[r2SCAN] Y3ScPt4Ag4 (Cm): average nearest-neighbor distance around Y (CN = 11) = 3.081 angstrom, average nearest-neighbor distance around Sc (CN = 11) = 3.052 angstrom